DFT results

| crystal | symmetry | system | theory | theoretical minimum direct band gap [eV] | experimental value |
|---|---|---|---|---|---|
| AlAs$_{2}$B | P$\bar{4}$m2 | +2% equibiaxial strain in (001) | PBEsol+SOC | 0.464 | - |
| Al$_{2}$GaP$_{3}$ | I$\bar{4}$m2 | - | HSE06@PBE | 2.598 | - |
| zinc-blende CdS | F-43m | +3.6% uniaxial strain along [111] | PBEsol | 0.890 | unstrained CdS (sphalerite, F-43m): band gap 2.42 eV (298 K) |
| B1 zinc(II) oxide | - | at p = 12 GPa | GW (G0W0 from PBE) | 4.053 | ZnO (wurtzite, P63mc) at ambient pressure: band gap 3.4 eV (300 K) |